Within DFT-r2SCAN, a tungsten-for-hafnium substitution (WHf) in ordered Hf0.5Zr0.5N (space group #59) (1 out of 8) (remark: doubtful) is found to have a substitutional energy of 3.51 eV.
A strontium-for-calcium substitution (SrCa) (8-fold site) in Ca3RhZn3 (space group #2) (1 out of 12) was studied in DFT-r2SCAN (remark: doubtful: it includes the strain energy of another functional's geometry), where its substitutional energy equals 0.22 eV.
Within MACE-MPA-0 (machine-learned potential), Br substituting for O (site 4 of 8) in SiO2 (space group C2/m) (1 in 24) is found to have a substitutional energy of 5.56 eV.
A nitrogen-for-carbon substitution (NC) (next to 4 Si) in Ta2TiSi2C5 (space group #156) (1 out of 15) was studied in TM (remark: doubtful: it includes the strain energy of another functional's geometry), where its substitutional energy equals -1.17 eV.
A sulfur-for-oxygen substitution (SO) (site 2 of 2) in LiC2HO2 (space group #2) (1 out of 16) was studied in DFT-r2SCAN, where its substitutional energy equals 3.06 eV.
In substituting for Cd (site 2 of 2) in Be2Cd2Zn3S7 (space group Cm) (1 in 6) was studied in DFT-HSE06 (remark: doubtful: it includes the strain energy of another functional's geometry), where its substitutional energy equals 1.51 eV.
Within DFT (LDA), In substituting for Al (site 1 of 3) in TiRu6Al5 (space group C2/m) (1 in 15) (remark: doubtful: it includes the strain energy of another functional's geometry) is found to have a substitutional energy of 1.86 eV.
Cd substituting for La in T′-La2CuO4 (space group I4/mmm) (1 in 10) was studied in DFT-HSE06 (remark: doubtful: it includes the strain energy of another functional's geometry), where its substitutional energy equals 8.67 eV.
Within MACE-MPA-0 (machine-learned potential), a selenium-for-silicon substitution (SeSi) (6-fold site) in benitoite-type BaSi4O9 (1 out of 8) is found to have a substitutional energy of 7.28 eV.
Ti substituting for Zr (12-fold site) in Zr3Ni4Si4 (space group Immm) (1 in 9) was studied in DFT-PBEsol, where its substitutional energy equals 0.43 eV.
Within DFT-PBEsol, a platinum-for-molybdenum substitution (PtMo) in A15 Mo3Sn (1 out of 24) is found to have a substitutional energy of 0.70 eV.
Within DFT-HSE06, a barium-for-strontium substitution (BaSr) in SrY3Zn4 (space group #123) (1 out of 4) is found to have a substitutional energy of 0.47 eV.